Within r2SCAN+rVV10, the reaction O-H* + MoOCl4 → O-MoOCl3* + HCl on OH/H-terminated Si(100)-(2×1) (one of each per dimer, all OH on the same side of the dimer row) (simulation cell cross-section 1.18 nm²) (remark: other bonds change too) is found to have a H-Cl distance at the transition state (a bond that the reaction forms) of 1.52 Å, a Mo-O distance at the transition state (a bond that the reaction forms) of 2.00 Å, a O-H distance at the transition state (a bond that the reaction breaks) of 1.23 Å, a Mo-Cl distance at the transition state (a bond that the reaction breaks) of 3.12 Å, a lower bound on the transition state's imaginary frequency of 402 cm-1 and a zero-point correction to the transition-state energy (relative to the separated reactants) of -0.09 eV. The reaction O-H* + MoO2Cl2 → O-MoO2Cl* + HCl on monoclinic HfO2(001) (aminated, bridging NH2: 3.8 nm⁻², bridging OH: 3.8 nm⁻²) (simulation cell cross-section 1.06 nm²) was studied in r2SCAN+rVV10 (remark: the saddle may be that of another motion; the slab has a lower form), where its H-Cl distance at the transition state (a bond that the reaction forms) equals 4.25 Å, its Mo-O distance at the transition state (a bond that the reaction forms) equals 3.86 Å, its O-H distance at the transition state (a bond that the reaction breaks) equals 1.00 Å and its lower bound on the transition state's imaginary frequency equals 15 cm-1.